Computed values

ωB97X-D3(BJ) gives a protonolysis intermediate (PtF₆ + HBr → PtBrF₅ + HF, gas phase) (triplet, whose only reacting bonds are the old Pt-F and the new H-F) a net spin population on the first reactant's atoms of 0.52.
ωB97X-D3(BJ) gives the reactant complex of the gas-phase abstraction WCl5 + GeH3 → WCl4 + GeH3Cl (triplet) a net spin population on the first reactant's atoms of 1.11.